Simulation summary

ScSi (space group Pnma) / r²SCAN / maximum phonon energy: 50 meV
RhSmSn (space group P-62m) / r²SCAN / maximum phonon energy: 24 meV
ordered Hf0.25Zr0.75C (space group Pm-3m) / PBEsol with spin–orbit coupling / maximum phonon energy: 84 meV
BaNb7O9 (space group P4/mmm) / r²SCAN / maximum phonon energy: 79 meV
CaLaPt2 (space group Amm2) / r²SCAN / maximum phonon energy: 26 meV
Al4La (space group I4/mmm) / r²SCAN / maximum phonon energy: 48 meV
Bi2PZr6 (space group P-62m) / PBEsol with spin–orbit coupling / maximum phonon energy: 52 meV
Hf2PdSb3 (space group P-4m2) / r²SCAN / maximum phonon energy: 23 meV
BaGe (space group Cmcm) / r²SCAN / maximum phonon energy: 23 meV
Sc3InN2 (space group P63/mmc) / r²SCAN / maximum phonon energy: 69 meV
CN5Ti6 (space group C2/m) / r²SCAN / maximum phonon energy: 86 meV
Ge2W (space group Pnma) / PBEsol with spin–orbit coupling / maximum phonon energy: 36 meV
thortveitite (Sc2Si2O7) (space group C2/m), electrons / PBEsol on HSE06 bands / maximum phonon energy: 152 meV